| Compound | Symmetry | System | Functional | Remark | Result |
|---|---|---|---|---|---|
| Ti₃CoSi₂ | Pnnm, no. 58 | (100)-oriented surface, 12.6 Å thick | PBEsol | - | electronic density of states near the Fermi level (within about 0.2 eV) 0.750 states/eV per atom; spin polarization around the Fermi energy 0.11 %; maximum local spin moment 0.762 μ_B |
| MnPdP | P4/nmm, no. 129 | (100)-oriented surface, 9.1 Å thick | optB88-vdW | - | electronic density of states near the Fermi level (within about 0.2 eV) 0.549 states/eV per atom; spin polarization around the Fermi energy -6.39 %; maximum local spin moment 3.601 μ_B |
| Pd₇Cu₄Ga | P3̄m1, no. 164 | (101̄0)-oriented surface, 11.0 Å thick | r²SCAN+rVV10 | - | electronic density of states near the Fermi level (within about 0.2 eV) 0.454 states/eV per atom |
| Rh₂Ge | - | (100)-oriented film, about 11 Å thick, with gold in place of the outermost rhodium | WC | - | electronic density of states near the Fermi level (within about 0.2 eV) 0.732 states/eV per atom |
| Cr₃Rh₄ | I4/mmm, no. 139 | (100)-oriented surface, 3.9 Å thick | r2SCAN | - | electronic density of states near the Fermi level (within about 0.2 eV) 1.429 states/eV per atom |
| CaIrGa₃ | I4mm, no. 107 | - | PBEsol | - | electronic density of states near the Fermi level (within about 0.2 eV) 0.475 states/eV per atom; Hill shear modulus 25.03 GPa; isotropic Young's modulus in the Voigt–Reuss–Hill (VRH) scheme 68.11 GPa; c11 107.6 GPa; c12 47.90 GPa; c13 78.21 GPa |
| Ir₂CoAl | P3m1, no. 156 | (112̄0)-oriented surface, 6.8 Å thick | HSE06 | - | electronic density of states near the Fermi level (within about 0.2 eV) 0.365 states/eV per atom; spin polarization around the Fermi energy 30.98 %; maximum local spin moment 2.164 μ_B |
| NiCuZnAl | P4mm, no. 99 | (110)-oriented surface, 6.1 Å thick | HISS | doubtful | electronic density of states near the Fermi level (within about 0.2 eV) 0.263 states/eV per atom |